1. metal-insulator-metal stack (monoclinic HfO<sub>2</sub>(010), Mo(110) electrodes, O excess of 5.6 atoms/nm²), O atom (bonded to 4 Hf at 2.12 to 2.40 Å; 2.2 Å from the defect's centre; 4.0 Å into the monoclinic HfO2(010) from the electrode's outer plane) at an O vacancy (1.9 Å into the monoclinic HfO2(010) from the electrode's outer plane) in a stack: LAK ΔSCF on r²SCAN geometries (remark: atoms' shifts narrowly missed their lab check; one small model of the interface) O 1s CLS vs. the same atom with the defect absent 0.13 eV
2. isolated C⁰–Hg⁰ atom pair, lowest state found, E(AB) − E(A) − E(B): scalar-relativistic Hartree-Fock (remark: not checked against measurements) interaction energy at a separation of 1.1 Å 36.18 eV, interaction energy at a separation of 1.2 Å 23.44 eV, interaction energy at a separation of 1.3 Å 15.26 eV, interaction energy at a separation of 1.4 Å 9.941 eV, interaction energy at a separation of 1.5 Å 6.441 eV, interaction energy at a separation of 1.6 Å 4.010 eV
3. low-density a-InGaZnO<sub>4</sub> model with ρ = 4.75 g·cm⁻³, In atom (bonded to 4 O; to 5 O without the defect; 2.65 Å from the defect) at an O vacancy holding one H (charge +1; as H on metal; the missing O was bonded to 2 In, 1 Ga and 1 Zn; nearest metals Zn at 2.1 Å, Ga at 2.2 Å, In at 2.6 Å, In at 2.7 Å and Ga at 3.3 Å): r2SCAN meta-GGA (remark: such values missed their lab check, which had only other elements; a learned potential made the glass) ¹¹⁵In nuclear quadrupole coupling constant (C_Q) 404 MHz, quadrupole asymmetry parameter η 0.53
4. gas-phase reaction Al(CH3CH(CH2)CH3)2(N(CH3)2) → Al(CH3CH(CH2)CH3)(N(CH3)2)(CH3) + CH3CHCH2: rev-vdW-DF2//PBE0-D3(BJ) (remark: not checked against measurements) reaction enthalpy at 298 K 73.8 kJ/mol
5. alpha-quartz SiO2 (space group P3221), Hf on Si's site: DD-RSH-CAM (remark: spin-orbit coupling matters here, and is left out; less sure for a partly filled d or f shell; the carriers may be the host's own; the host's gap may be too wide) (-2/0) CTL above the VBM 9.39 eV, (-2/0) CTL below the CBM 1.54 eV
6. Mo(110), with half a layer of O in threefold hollows (2×1), C atom (bonded to H and 2 C; one of 3 alike) of intact adsorbed pyridine, coverage 0.89 per nm²: r²SCAN ΔSCF on r²SCAN+rVV10 geometries (remark: its lab check passed, but had no case like this) C 1s core-electron binding energy (CEBE) from E<sub>F</sub> on a scale anchored to one measured line 284.69 eV
7. unsupported 12-cation-layer HfO<sub>2</sub> (201) slab cleaved from the antipolar Pbca phase, Miller indices referred to a 10.0 × 5.2 × 5.0 Å cell, clean surface: r²SCAN on r²SCAN+rVV10 geometries (remark: not checked against measurements) surface energy γ (mean of both faces) 1.73 J/m², energy with respect to the bulk monoclinic (P21/c) phase 376.4 meV per cation, ΔE<sub>bulk</sub> of the parent phase relative to the m-phase (P21/c) 44.1 meV per cation, absolute value of the vacuum-level discontinuity across the film 0.00 eV
8. c-elemental silicon, defect pair of an iron interstitial and a substitutional zinc atom, charge -1, spin 3/2, about C3v symmetry, nucleus: Zn with 4 Si at 2.29 to 2.42 Å and 1 Fe at 2.46 Å, part of the defect, 2.46 Å from the atom with the most spin: PBEsol on HSE06 geometries C<sub>Q</sub>(⁶⁷Zn) -22.7 MHz, ∫(ρ↑ − ρ↓) dV over the atom's Voronoi cell 0.099 electrons
9. α-Al2O3 (space group R-3c), Ir on Al's site, net spin 1 μB at charge +1 and 0 μB at charge 0: DD-r²SCAN (remark: such values missed their lab check) 0 K emission peak width (FWHM) for capture of a CBM electron by the +1 charge state 0.73 eV, emission linewidth at 0 K for hole capture by the 0 charge state 0.73 eV
10. clean (111) surface of copper, Cl atom (bonded to Mo, and to Cu of the surface) of intact adsorbed MoO2Cl2, coverage 1.14 × 10¹⁴ cm⁻²: r²SCAN ΔSCF on r²SCAN+rVV10 geometries (remark: not checked against measurements; partly dissociated, with a bond stretched by over 18%; at best metastable, as a reacted form is lower) ΔE<sub>B</sub>(Cl 2p3/2) relative to Mo-bonded Cl in MoO<sub>2</sub>Cl<sub>2</sub> gas with the surface's pre-adsorption work function added -3.04 eV, initial-state part of BE(Cl 2p3/2) + Φ(adsorbate-free surface) − BE(2p3/2 of Mo-bonded Cl in MoO<sub>2</sub>Cl<sub>2</sub> gas) -0.37 eV, core-hole screening part of the Cl 2p3/2 CLS relative to Cl bonded to Mo in an isolated MoO<sub>2</sub>Cl<sub>2</sub> molecule, with the pre-adsorption surface work function added to the binding energy -2.67 eV
11. gaseous RhI2, name: rhodium diiodide: ωB97M-V without VV10//ωB97X-D3(BJ) (remark: not checked against measurements; a ground state's spin is unsure) average static electronic dipole polarizability 18.9 Å³
12. 5-layer stack of BN in Ab Bc Ca Ab Ba stacking, site letters run upward through the stack, cations lowercase and anions uppercase: rev-vdW-DF2 (remark: not checked against measurements) average electrostatic potential at the atoms of layer 2 relative to those of layer 1 (layers numbered from the bottom) 163.0 mV, average electrostatic potential at the atoms of layer 3 relative to those of layer 2 (layers numbered from the bottom) 143.0 mV, average electrostatic potential at the atoms of layer 4 relative to those of layer 3 (layers numbered from the bottom) 137.9 mV, average electrostatic potential at the atoms of layer 5 relative to those of layer 4 (layers numbered from the bottom) -24.3 mV
13. LaNi<sub>2</sub>Sn<sub>2</sub> (space group I4/mmm), geometry optimized at the r²SCAN level: r2SCAN meta-GGA resistivity–mean free path product for transport along a, constant-λ approximation 13.5 ×10⁻¹⁶ Ω m², (ρ₀λ)_c, constant mean free path 10.6 ×10⁻¹⁶ Ω m², resistivity-mean free path product ρλ in the constant-λ approximation (from the orientationally averaged conductivity) 12.4 ×10⁻¹⁶ Ω m²
14. isolated B⁰–Ca⁰ atom pair, lowest state found, E(AB) − E(A) − E(B): scalar-relativistic Hartree-Fock (remark: not checked against measurements) interaction energy at a separation of 0.35 Å 709.0 eV, interaction energy at a separation of 0.4 Å 511.2 eV, interaction energy at a separation of 0.45 Å 382.5 eV, interaction energy at a separation of 0.5 Å 295.5 eV, interaction energy at a separation of 0.6 Å 185.6 eV, interaction energy at a separation of 0.7 Å 116.6 eV
15. RuSi (space group Pm-3m), interstitial C, under 1 bar each of CH4 and H2, if no compound forms: RPBE on rescaled r²SCAN geometries (remark: not checked against measurements) log₁₀ solubility of C (C/host atomic ratio) at 100 °C -53.5, log₁₀ solubility of C (C/host atomic ratio) at 400 °C -27.3, log₁₀ solubility of C (C/host atomic ratio) at 800 °C -15.0
16. gaseous Ru(C2Me2)(CO)3, name: (2-butyne)tricarbonylruthenium: ωB97X-D3(BJ) zero-point energy E<sub>ZP</sub> 3.048 eV
17. gaseous MoCp2F⁺, singlet, cation of: bis(cyclopentadienyl)fluoromolybdenum: B2GP-PLYP-D3(BJ)//ωB97X-D3(BJ) ΔE(singlet → triplet) excluding zero-point energy 0.26 eV
18. anatase (titanium(IV) oxide), defect pair of a hydrogen interstitial and oxygen-site nitrogen, spin-1/2 center with charge +1, near-Cs symmetry: HSE06 hybrid DFT (remark: this charge is never the stable one) total net spin on hydrogen atoms 0.05 electrons, total net spin on nitrogen atoms 0.77 electrons, total net spin on oxygen atoms 0.21 electrons, total net spin on titanium atoms -0.04 electrons
19. aqueous half-reaction [Sn(HPO4)(OH)4(H2O)]²⁻ + 2 H⁺ + 2 e⁻ ⇌ [Sn(HPO4)(OH)2]²⁻ + 3 H2O, ligand, in any protonation state: phosphate: ωB97M-V/C-PCM//B3LYP-D4 with no outer waters (remark: the same calculation in ωB97M-V/SMD missed its lab check) standard half-cell reduction potential versus SHE 0.12 V
20. zinc-blende aluminium arsenide, arsenic-site iodine: DD-RSH-CAM (remark: a charge may not be stable) emission linewidth at 300 K for hole capture by the +1 charge state 0.41 eV
21. adsorbed CO on Ni(111): r²SCAN+rVV10//rev-vdW-DF2 (remark: the same calculation in rev-vdW-DF2 missed its lab check) E<sub>ad</sub> (negative = bound) -2.03 eV, reaction energy to form it from the gases CH<sub>4</sub>, H<sub>2</sub>O and H<sub>2</sub> 1.04 eV
22. amorphous SiO<sub>2</sub> with one OH group per six Si atoms (Si<sub>36</sub>O<sub>75</sub>H<sub>6</sub> model), reaction Si-O + H2 → Si-H + H-O of one molecule with one Si-O bond, single 1.64 Å bond picked for low TS energy, attacked Si 4-fold coordinated by O, leaving O 2-fold coordinated by Si, bond angle at that O 120°: rev-vdW-DF2 on r²SCAN+rVV10 geometries (remark: barely checked against measurements; the glass is a bond-switching model; probably about 0.2 eV too low, to judge by coupled cluster on molecules) relative TS energy ΔE<sub>TS</sub> (w.r.t. the gas-phase reactant and guest-free glass) 2.09 eV, E<sub>a</sub> (from the molecule's lowest state next to the bond) 2.27 eV
23. gas-phase electron-impact dissociative ionization e + CuFCl → CuF⁺ + Cl + 2e: B2GP-PLYP-D3(BJ)//ωB97X-D3(BJ) (remark: not checked against measurements) thermodynamic threshold (T = 0 K) 13.32 eV
24. third transition state in the aqueous cleavage of the Si-O bond of Si(OSiH3)F2-OSiH3 (a cluster model of SiO2) by water, 3 further explicit waters, in pure water, associative path; at this point: H transfer: ωB97M-V/SMD//B3LYP-D4 Si–O(leaving group) Wiberg bond index 0.46, central Si atomic charge (IAO) 1.97 e, IAO atomic charge on the departing O atom -0.91 e
25. tetragonal barium titanium oxide (space group P4mm), oxygen-site hydrogen, Wyckoff 1b site, 2-fold coordinated by Ti, mean neighbour distance 2.05 Å: HSE06 hybrid DFT (remark: the perfect host is probably unstable at 0 K) nearest-neighbour H–Ti distance, charge state +1 2.02 Å, off-center distance of the H dopant, charge state +1 0.07 Å, nearest-neighbour H–Ti distance, charge state 0 2.01 Å, off-center distance of the H dopant, charge state 0 0.01 Å
26. amorphous mixed oxide of indium, gallium and zinc in the atomic proportions 3:2:1, Zn atom (bonded to 5 O; 2.77 Å from the defect) at an O vacancy holding one H (charge -1; as H on metal; the missing O was bonded to 3 In and 1 Ga; nearest metals Ga at 1.6 Å, In at 1.7 Å, In at 2.3 Å, In at 2.5 Å and Ga at 3.7 Å): LAK on r²SCAN geometries (remark: such values missed their lab check; a learned potential made the glass; it may ionize in a larger cell; metals trap two of the electrons, and in HSE06 such forms are almost never as stable as charge +1) ⁶⁷Zn NMR quadrupolar coupling parameter C_Q 19.8 MHz
27. amorphous SiBCN with 8 at.% H (Si<sub>28</sub>B<sub>24</sub>N<sub>54</sub>C<sub>8</sub>H<sub>10</sub> model), reaction B-C + H2 → B-H + H-C of one molecule with one B-C bond, at one 1.64 Å bond picked for a low transition state, with the attacked B bonded to 1 N and 2 C, and the leaving C to 2 B and 2 Si at angles of 91°, 117° and 121° to the bond, at the transition state: r²SCAN+rVV10 (remark: the glass is a bond-switching model; other bonds change too) atoms-in-molecules (AIM) charge on the B undergoing attack 1.88 e, AIM charge on the departing carbon atom -2.26 e, Bader effective charge of the attacking H atom from the molecule -0.36 e, net Bader charge on the transferring H 0.09 e
28. gaseous BeS, name: beryllium monosulfide: CCSD(T)//ωB97X-D3(BJ) (remark: not checked against measurements) IE_v 9.27 eV, ionization energy (adiabatic) 9.14 eV, vertical electron affinity (VEA) 2.24 eV, adiabatic electron affinity 2.32 eV, VDE of the anion 2.36 eV
29. Sc-doped m-HfO<sub>2</sub> (P21/c), 6.25 cat% Sc, with 1.56% compensating O vacancies, in-plane lattice fixed to the polar phase's (111) plane at -1% biaxial strain, most stable orientation of this phase, one Hf<sub>30</sub>Sc<sub>2</sub>O<sub>63</sub> special quasirandom structure: r²SCAN+rVV10 (remark: the monoclinic phase is strongly distorted) Born effective charge Z* of Sc (average) 3.92 e, Born effective charge Z* of Hf (average) 5.15 e, Born effective charge Z* of O (average) -2.58 e
30. symmetric (221)[1-10] tilt GB (Σ = 9) in CsCl-type NiAl decorated with O interstitials, 1.35 at/nm² of solute: DFT (PBEsol) (remark: not checked against measurements; a lower structure may exist) ΔE<sub>seg</sub>, most stable site, referenced to the like site in bulk NiAl (negative for binding) -1.84 eV
31. gaseous LuCl2, name: lutetium dichloride: ωB97M-V without VV10//ωB97X-D3(BJ) (remark: not checked against measurements) average static electronic dipole polarizability 14.2 Å³
32. the reaction SiBr2* → SiBr* + Br* on Si-terminated Mo3Si(110): RPBE//rev-vdW-DF2 forward activation barrier from the adsorbed reactant 0.29 eV, E<sub>a</sub>,app (from the gas-phase reactant) -1.44 eV